With DFT (r2SCAN), we obtain for InN₂SY₄ (space group No. 187) an electrons per atom (filled shells, Y 4d) of 1.7, a band centre from the Fermi level (filled shells, Y 4d) of -2.80 eV, an electrons per atom (filled shells, In 5s) of 1.2, a band centre from the Fermi level (filled shells, In 5s) of -4.97 eV, an electrons per atom (filled shells, In 5p) of 2.2 and a band centre from the Fermi level (filled shells, In 5p) of -1.57 eV.
Calculations on Hf₂NbSn (space group No. 123) with DFT (r2SCAN) yield a plasma frequency of 3.87 eV, a rms Fermi velocity of 4.43 ×10⁵ m/s, a resistivity times mean free path of 15.2 ×10⁻¹⁶ Ω m², a lowest plasma frequency of 3.81 eV, a highest plasma frequency of 3.90 eV and a resistivity times mean free path along best axis of 15.1 ×10⁻¹⁶ Ω m².
With DFT (r2SCAN), we obtain for N₃SrZr₂ (space group No. 71) an interband ε2 (0.5 eV) of 4.2, an interband ε2 (0.75 eV) of 6.1, an interband ε2 (1 eV) of 6.1, an interband ε2 (1.25 eV) of 6.5, an interband ε2 (1.5 eV) of 7.2 and an interband ε2 (2 eV) of 3.5.
With r2SCAN+rVV10, we obtain for Cl₅CuRb₂ (space group No. 107) an electron density of states mass of 9.4 m_e, an effective density of conduction states at 300 K of 7.3e+20 per cm³, a distance to the next conduction band of 4.27 eV, a hole mass of 2.6 m_e, a hole density of states mass of 3.5 m_e and an effective density of valence states at 300 K of 1.7e+20 per cm³.
Calculations on Ga2TiO5 (space group Cmcm) with DFT (r2SCAN) yield a mean Bader basin volume (Ga) of 7.3 Å³, a mean Bader basin volume (Ti) of 7.1 Å³ and a mean Bader basin volume (O) of 13.4 Å³.
With DFT (r2SCAN), we obtain for WRh2Pt6 (space group P42/mnm) a nearest neighbours (Rh–Pt) of 2.66 Å, a nearest neighbours (W–Rh) of 2.69 Å and a nearest neighbours (W–Pt) of 2.71 Å.
Calculations on Au₂Mg₂Pd₃ (space group No. 12) with DFT (r2SCAN) yield a plasma frequency of 5.85 eV, a rms Fermi velocity of 7.78 ×10⁵ m/s, a resistivity times mean free path of 11.7 ×10⁻¹⁶ Ω m², a lowest plasma frequency of 5.34 eV, a highest plasma frequency of 6.10 eV and a resistivity times mean free path along best axis of 10.5 ×10⁻¹⁶ Ω m².
Calculations on Mg₃NY₃ (space group No. 227) with DFT (r2SCAN) yield a permittivity at 633 nm (ε1) of -5.2 and a permittivity at 633 nm (ε2) of 12.
Calculations on CeCl₈Li₂Sn (space group No. 2) with r2SCAN+rVV10 yield a formation energy of -1.92 eV/atom.
With r2SCAN+U, we obtain for Co₂CrO₂₄P₆V₃ (space group No. 1) an elastic constant (C11) of 209 GPa, an elastic constant (C12) of 118 GPa, an elastic constant (C13) of 110 GPa, an elastic constant (C22) of 221 GPa, an elastic constant (C23) of 121 GPa and an elastic constant (C33) of 238 GPa.
Calculations on Pb2Ni(PO4)2 (space group P21/c) with r2SCAN+U yield an energy above hull of 0.0 meV/atom, a density of 6.34 g/cm³ and a formation energy with spin-orbit coupling of -2.059 eV/atom.
With DFT (r2SCAN), we obtain for Ag₄ScSn (space group No. 191) a mean Bader basin volume (Sc) of 11.9 Å³, a mean Bader basin volume (Ag) of 20.0 Å³ and a mean Bader basin volume (Sn) of 24.2 Å³.